r²SCAN+rVV10 run on isolated slab with 8 metal-atom layers built from bulk antipolar Pbca ZrO2 in the (201) orientation, indices based on a 10.1 × 5.3 × 5.1 Å unit cell, bare surfaces (remark: the same calculation in HSE06 missed its lab check; the k-mesh can miss a band edge) finished: ionisation energy I from bulk Ev (mean of top and bottom faces) = 6.41 eV
HSE06 on r²SCAN+rVV10 geometries run on free-standing HfO2 slab (parent phase: polar orthorhombic Pca21, orientation: (010), cation layers: 6), polar axis along c, 1 O replaced by NH on each surface per 26 Å² cell (remark: not checked against measurements; sensitive to the arrangement of H; the k-mesh can miss a band edge) finished: ionisation energy (mean of both faces) = 6.32 eV, electron affinity E_vac − EC (avg. of both sides) = 2.11 eV, calculated band gap Eg (counting any surface states) = 4.21 eV